Simulation summary

[MACE-MPA-0 (machine-learned potential)] GaInTe2 in I4/mcm, -1% uniaxial deformation along [100] (remark: without LO-TO splitting): highest Γ-point phonon frequency = 209 1/cm
[SevenNet-0 (machine-learned potential)] GaTl3P4 in Pm (remark: without LO-TO splitting): highest Γ-point phonon frequency = 288 1/cm
[DFT-PBEsol] In2Ag3Au in Pm (remark: without LO-TO splitting): highest Γ-point phonon frequency = 157 1/cm
[DFT-PBEsol] PtMn2Ge in P4/mmm, -2.4% uniaxial deformation along [100] (remark: without LO-TO splitting): highest Γ-point phonon frequency = 276 1/cm